Simulation summary

compound & space group & functional & result & experiment \\
\hline
K2TiSi3O9 & P63/m & r2SCANh & net moment 0.00 μB per atom & - \\
CrMnKTe2 & P4_2/mmc, no. 131 & LAK & theoretical excess of the least direct gap over the band gap in LAK 0.02 eV & - \\
V2Ti2LiO6 & C2/m, no. 12 & hybrid DFT (HSE06) & largest atomic moment 2.08 μB; magnetisation 0.00 T; lead of parallel spins over the best other order -169 meV per magnetic atom & - \\
MnO & P4/nmm & DFT (r2SCAN) & density 5.00 g/cm³; energy above competing phases 250 meV/atom; cohesive energy 4.69 eV/atom & MnO (Fm-3m): cohesive energy = 915.1 kJ/mol (298.15 K, atomisation enthalpy at 298 K); MnO (manganosite, periclase group, Fm-3m): density = 5.365 g/cm³ \\
AgSnF8 & C2/m & DFT (PBE) & density 3.85 g/cm³; energy above competing phases 43 meV/atom; cohesive energy 3.04 eV/atom & - \\
LiBiS2 & R-3m & DFT (r2SCAN) & density 5.40 g/cm³; energy above competing phases -15 meV/atom; cohesive energy 3.29 eV/atom & - \\
AcTlTe2 & R-3m, no. 166 & HSEsol & theoretical least direct gap 2.17 eV; density 7.30 g/cm³ & - \\
VFeCoO4 & Imma, no. 74 & DFT (r2SCAN) & density 5.21 g/cm³; cohesive energy 5.53 eV/atom; states at Fermi level 0.20 per eV per atom & - \\
AlNaB2O5 & P2_1, no. 4 & DFT (r2SCAN) & volume 11.1 Å³ per atom & - \\
As2O3 & P21/c & DFT (PBE) & density 3.47 g/cm³; energy above competing phases 7 meV/atom; cohesive energy 4.25 eV/atom & As2O3 (cubic, Fd-3m): density = 3.86 g/cm³; As2O3 (phase not stated): cohesive energy = 4.16 eV per atom (heats of formation) \\
Ca2ScInS4 & Cmmm & r2SCAN+rVV10 & density 3.36 g/cm³; energy above competing phases 68 meV/atom; cohesive energy 4.91 eV/atom & - \\
LuAu3Te3 & R-3c & r2SCAN+rVV10 & volume 26.8 Å³ per atom & - \\